Calculated properties

When an ordered monolayer of the alcohol C10H5F17O (R-OH → RO* + H*, R = 1H,1H,2H,2H-perfluorodecyl, H* on a surface anion) on bare tetragonal SrTiO3(001), SrO-ended (3.3 molecules per nm², 1 per cell) is calculated with rev-vdW-DF2 (remark: not checked against measurements), the ΔE_rxn per molecule (vs uncoated surface + gas, negative if favourable) is -1.93 eV and the energy change per unit area on reaction of the gas with the uncoated surface (negative if energy is released) is -6.4 eV/nm².

We ran binary-encounter-Bethe (BEB) theory on G0W0 levels//ωB97X-D3(BJ) on gaseous InCl2(OH) (name: dichloro(hydroxo)indium) (remark: not checked against measurements) and found that its electron energy at the ionization cross section maximum is 78 eV.

We ran DFT (r2SCAN) on a recoiling C atom in SiC (P63mc, no. 186) (4H polytype, on one of the polytype's inequivalent sites, bonded to 4 Si, 192-atom cell at 0 K, kicked about 3° off the line of one of its bonds, away from that neighbour, 68° from pointing at a bonded neighbour, 112° from the c axis, on a line that passes 1.6 Å from the Si atom 3.2 Å ahead, one trajectory after a recoil of 22.6 eV) (remark: not checked against measurements) and found that its highest potential energy of any trajectory frame, referenced to the ideal crystal is 19.09 eV.

We ran PBEsol on HSE06 geometries on Al on Ga's site next to Li on Ga's site in beta-Ga2O3 (C2/m) (charge 0, spin 1, on the Ga site with 4 O at a mean 1.84 Å and the Ga site with 6 O at a mean 2.00 Å, about C1 symmetry, nucleus: Ga with 4 O at 1.81 to 1.90 Å, 4.69 Å from the atom with the most spin) (remark: the isotropic part lacks core polarization) and found that its Fermi contact term for ⁶⁹Ga is -35.9 MHz and its dipolar hyperfine coupling T(⁶⁹Ga) (A∥ = A_iso + 2T) is 0.72 MHz.